First-principles data

FeSbO₄ (space group #109)
functional: r2SCAN+U
net magnetic moment: 0.00 μB/atom

Sc2Nb2N5H (space group C2)
functional: r2SCAN meta-GGA
net magnetic moment: 0.00 μB/atom

La₂Ta₂C₃ (space group #12)
functional: r2SCAN meta-GGA
remark: the magnetic order is undecided
net magnetic moment: 0.04 μB/atom

BaSn2O5 (space group Cmcm)
functional: HSE06 hybrid DFT
net magnetic moment: 0.00 μB/atom

NaNi₂Te₃ (space group #194)
functional: r2SCAN meta-GGA
net magnetic moment: 0.00 μB/atom

pirquitasite (Ag₂ZnSnS₄) (space group #82)
functional: r2SCAN+rVV10
net magnetic moment: 0.00 μB/atom

Cs₁₅NaPd₈I₁₆Cl₃₂ (space group #5)
functional: HSEsol
net magnetic moment: 0.00 μB/atom

TiNbN₂ (space group #141)
functional: r2SCAN meta-GGA
net magnetic moment: 0.00 μB/atom

SrAu₅ (space group #191)
functional: r2SCAN meta-GGA
net magnetic moment: 0.00 μB/atom

NbW₂Se₂S₃Cl (space group #6)
functional: r2SCAN+rVV10
net magnetic moment: 0.00 μB/atom

SrNiSi (space group #198)
functional: r2SCAN meta-GGA
net magnetic moment: 0.00 μB/atom

CsCo₃S₄ (space group #191)
functional: r2SCAN meta-GGA
remark: the magnetic order is undecided
net magnetic moment: 0.50 μB/atom

Sc13Hf15N29 (space group R3m)
functional: r2SCAN+rVV10
net magnetic moment: 0.00 μB/atom

Y₅ZnSb₃ (space group #193)
functional: r2SCAN+rVV10
net magnetic moment: 0.26 μB/atom

CsPd15B2S2 (space group C2)
functional: r2SCAN meta-GGA
net magnetic moment: 0.00 μB/atom

LaPtO (space group #63)
functional: r2SCAN meta-GGA
net magnetic moment: 0.00 μB/atom

HfZrO₄ (space group #50)
functional: r2SCAN meta-GGA
net magnetic moment: 0.00 μB/atom

Mo₂ReIr₂B₃ (space group #160)
functional: r2SCAN meta-GGA
net magnetic moment: 0.00 μB/atom

Cr3Si (space group Pm-3n)
functional: GGA-PBEsol
net magnetic moment: 0.00 μB/atom

BaAlC (space group #166)
functional: r2SCAN+rVV10
net magnetic moment: 0.00 μB/atom

Li₈P₂Se (space group #71)
functional: HSE06 hybrid DFT
net magnetic moment: 0.00 μB/atom

LuNi₃ (space group #115)
functional: r2SCAN meta-GGA
net magnetic moment: 0.18 μB/atom

Bi₂W₃O₁₂ (space group #173)
functional: r2SCAN+U+rVV10
net magnetic moment: 0.00 μB/atom

Cs₃W₂N₅ (space group #164)
functional: r2SCAN meta-GGA
net magnetic moment: 0.00 μB/atom